Calculations on SiCl3OC(CH3)(CHC(CH3)(O)) adsorption on Co/Si-terminated CoSi2(110) with rev-vdW-DF2 (remark: a lower, chelated state may have been missed) yield a length of the O–Si bond in the adsorbed state of 1.62 Å and a longest Si-Cl bond length in the adsorbate of 2.07 Å.
Calculations on SiH2OCH3 adsorbed on the (10-12) facet of TaSi2 with Si as the terminating layer with rev-vdW-DF2 (remark: the surface itself rearranges) yield a length of the O–Si bond in the adsorbed state of 1.85 Å and a longest Si-H bond length in the adsorbate of 1.64 Å.
Calculations on SiHOC(CH3)(CHC(CH3)(O)) adsorbed on Si-terminated NiSi2(111) with rev-vdW-DF2 yield a length of the O–Si bond in the adsorbed state of 1.65 Å and a length of the Si–H bond in the adsorbed state of 1.49 Å.
Calculations on the SiI2OC(CH3)(CHC(CH3)(O)) surface species on (011)-oriented, Si-terminated PtSi (axes chosen so that b < a < c) with rev-vdW-DF2 yield a length of the O–Si bond in the adsorbed state of 1.64 Å and a longest Si-I bond length in the adsorbate of 2.86 Å.
With rev-vdW-DF2, we obtain for SiHOCH(CH2N(CH3)2)(CH3)/Ni(111) a length of the O–Si bond in the adsorbed state of 1.65 Å and a length of the Si–H bond in the adsorbed state of 1.72 Å.